- AcB2Cl (Immm): r2SCAN+rVV10 atomic volume 18.1 Å³/atom